First-principles data

When a (11-20)-oriented film of KCuCl2 (with a thickness of about 10 Å, orientation given in the ordered crystal's own axes) is calculated with HSE06, the computed E_gap is 4.8 eV.
When a (100) slab of Ag2CdSiTe4 (I-42m) (d_slab = 15.7 Å) is calculated with PBEsol, the specific surface energy is 0.5 J/m^2.
When a (100) slab of Ca2SnO4 (Pbam) (d_slab = 11.5 Å) is calculated with SG4, the computed Eg (direct) is 1.939 eV. When bulk Ca2SnO4 (Pbam) is measured, the band gap is 5.05 eV.
When substitutional bismuth on the tungsten site (Bi_W) in Nb3WMo4 (P4/mmm) (1-in-4 replacement) is calculated with TM (remark: doubtful: it includes the strain energy of another functional's geometry), the substitutional energy is 2.5 eV.
We ran PBEsol on substitutional manganese on the iron site (Mn_Fe) in GdFe2 (Fd-3m) (1-in-16 replacement) and found that its density of states N(E) averaged over approximately EF ± 0.4 eV is 1.178 states/eV per atom, its spin polarization near the Fermi level is -25.33 %, its total spin magnetic moment of the cell is 79.47 μB and its maximum local spin moment is 6.754 μB.
When FeIr2Ni (I-4m2) is calculated with LDA, the magnetization M is 0.6 μB/atom.
We ran mBEEF on substitutional tantalum on the hafnium site (Ta_Hf) (site 2 of 2) in ordered Hf0.8Zr0.2S2 (P-3m1) (1-in-12 replacement) (remark: doubtful: the moment doesn't fit the electron count, so bands are partly filled on this k-mesh) and found that its total spin magnetic moment of the cell is 0.873 μB and its maximum local spin moment is 0.421 μB.
We ran r2SCAN on PbTe2 (Pa-3) and found that its E_form is -0.3 eV/atom.
When an atomically thin sheet of PtV2S6 (C2/m) (thickness of 2 layers) is calculated with PBEsol+DMFT, the computed E_gap is 0.0 eV.
We ran r2SCAN+SOC on substitutional lead on the indium site (Pb_In) (site 2 of 3) in Cu4In3Sn (Pmm2) (1-in-12 replacement) (remark: doubtful: it includes the strain energy of another functional's geometry) and found that its substitutional energy is 0.4 eV.
When the (100) surface of La2SbTe3 (P4/nmm) (6.6 Å film) is calculated with HSE06, the work function Φ is 4.2 eV.
We ran HSE06 on a (0001) slab of Ni3In (P63/mmc) (d_slab = 4.2 Å) and found that its density of states N(E) averaged over approximately EF ± 0.2 eV is 0.345 states/eV per atom, its spin polarization near the Fermi level is -12.65 % and its maximum local spin moment is 0.969 μB.
When a (110) slab of W3Mo2Ge2Si8 (C2/m) (d_slab = 7.8 Å) is calculated with r2SCAN, the density of states N(E) averaged over approximately EF ± 0.2 eV is 0.415 states/eV per atom.
When a neutral zinc vacancy (V_Zn) (site 2 of 2) in Cd2ZnS3 (Cm) (supercell of 36 atoms) is calculated with PBEsol+D3(BJ) (remark: doubtful: the moment doesn't fit the electron count, so bands are partly filled on this k-mesh), the computed maximum bandgap in the neighbourhood of the Fermi energy is 1.265 eV and the computed gap between the highest occupied and lowest unoccupied levels is 0.000 eV.
When Hf2ZrC3 (I4/mmm) is calculated with SevenNet-l3i5 (machine-learned potential), the E_form is -1.0 eV/atom.
We ran HSE06 on a (110)-oriented film of MgY2Au (thickness ≈ 8 Å, Hg substituted for the outermost Au) and found that its density of states N(E) averaged over approximately EF ± 0.2 eV is 0.826 states/eV per atom.
We ran HSE06 on a (10-10)-oriented film of YZn2Ga (~7 Å thick, indexed on the ordered crystal's axes, outermost Y replaced by Gd) and found that its work function Φ is 2.8 eV.
We ran PBEsol on a (10-11) slab of EuCd2Sb2 (P-3m1) (d_slab = 10.7 Å) and found that its work function Φ is 3.5 eV.
When Be12Au (I4/mmm) is calculated with r2SCAN, the density of states N(E) averaged over approximately EF ± 0.4 eV is 0.224 states/eV per atom.
We ran HSE06+D3 on an atomically thin sheet of LaHCl2 (R3m) (1L) and found that its computed E_gap is 5.9 eV.
When Ta5Cu (C2/m) is calculated with r2SCAN, the density of states N(E) averaged over approximately EF ± 0.2 eV is 0.793 states/eV per atom.
When a (100) slab of ZnSb2 (P21/c) (d_slab = 9.8 Å) is calculated with HSE06, the specific surface energy is 0.3 J/m^2.
We ran AM05 on a neutral copper interstitial (Cu_i) in Ca2Pt7CuP3 (I-4m2) (26-atom simulation cell, with respect to the elemental phases) (remark: doubtful: it includes the strain energy of another functional's geometry) and found that its energy of formation is 0.3 eV.
When Cs2In2As2O (C2/m) is calculated with LDA, the directional harmonic mean hole mass ⟨1/mh*⟩⁻¹ is 0.555 m0.